{"formula": "bare Ru(0001)", "case": "reaction HfCp(NMe2)3 → Hf(C5H5)(NMe2)2* + NMe2* (HfCp(NMe2)3 = (cyclopentadienyl)tris(dimethylamido)hafnium) at a full inhibitor layer of 3-hexyne (bound by hexyne → C6H9* + ½ H2; 3.2 per nm²), less one molecule per cell,, 1.57 nm² cell", "xc": "r2SCAN+rVV10", "reacting Hf-N distance at the transition state [Å]": 3.21, "reacting N-Ru distance at the transition state [Å]": 2.17}
{"formula": "bare W(110)", "case": "reaction Hf(NMe2)4 → Hf(NMe2)3* + NMe2* (Hf(NMe2)4 = tetrakis(dimethylamido)hafnium) at a full inhibitor layer of trimethoxy(phenyl)silane (bound by SiPh(OMe)3 → SiC9H13O3* + ½ H2; 1.3 per nm²), 1.48 nm² cell", "xc": "r2SCAN+rVV10", "reacting Hf-N distance at the transition state [Å]": 3.18, "reacting Hf-W distance at the transition state [Å]": 3.92, "reacting N-W distance at the transition state [Å]": 2.15}
{"formula": "clean Cu(111)", "case": "reaction Hf(NMe2)4 → Hf(NMe2)3* + NMe2* (Hf(NMe2)4 = tetrakis(dimethylamido)hafnium) at a full inhibitor layer of acetic acid (bound by AcOH → C2H3O2* + ½ H2; 6.7 per nm²), less one molecule per cell,, 1.48 nm² surface unit cell", "xc": "r2SCAN+rVV10", "remark": "the inhibitors move aside, over an unknown barrier", "reacting Hf-N distance at the transition state [Å]": 2.94, "reacting Hf-Cu distance at the transition state [Å]": 3.02, "reacting N-Cu distance at the transition state [Å]": 2.28}
{"formula": "amorphous Si3N4 film surface with NH2 and NH site densities of 4.3 and 4.3 nm⁻², respectively", "case": "reaction N-H* + HfI4 → N-HfI3* + HI at a full inhibitor layer of acetic acid (bound by AcOH + NH2* → C2H3O2* + NH3; 4.3 per nm²), 1.16 nm² surface unit cell", "xc": "r2SCAN+rVV10", "remark": "one patch of a glass that a learned potential made; the slab has a lower form", "reacting Hf-N distance at the transition state [Å]": 2.16, "reacting N-H distance at the transition state (shorter of two) [Å]": 1.68, "reacting N-H distance at the transition state (longer of two) [Å]": 3.02, "reacting Hf-I distance at the transition state [Å]": 3.99, "reacting H-I distance at the transition state [Å]": 1.73}
{"formula": "amorphous SiO2 surface with an OH density of 4.1 nm⁻²", "case": "reaction [C6H4N3]* + HfCl4 → Cl* + [C6H4N3]HfCl3 at a full inhibitor layer of benzotriazole (bound by benzotriazole + OH* → C6H4N3* + H2O; 2.1 per nm²), 1.45 nm² surface unit cell", "xc": "r2SCAN+rVV10", "remark": "an unconfirmed saddle; one patch of a glass that a learned potential made; the slab has a lower form", "reacting Hf-N distance at the transition state [Å]": 2.15, "reacting Cl-Si distance at the transition state [Å]": 2.14, "reacting Hf-Cl distance at the transition state [Å]": 4.14, "reacting N-Si distance at the transition state [Å]": 3.31}